First-principles data

formula & symmetry & case & method & result \\
\hline
stannite CZTS & - & +0.75% [100] uniaxial strain & DFT (r2SCAN) & frequency of the lowest Γ-point optical mode (negative values denote imaginary frequencies) 74.73 cm-1 \\
cubic Fe3Zn & Pm-3m, cubic & - & hybrid DFT (HSE06) & mean atomic volume 12.9 A^3/atom \\